Computed values

According to hybrid DFT (HSE06), the orthorhombic ScInZnSe3 (110) surface (Cmcm) (11.2 Å film) has an ionization energy of 5.6 eV. At the OFR2 level, the monoclinic LaYCrN4 (100) surface (P2_1/m) (10.5 Å film) shows an ionization energy of 5.1 eV.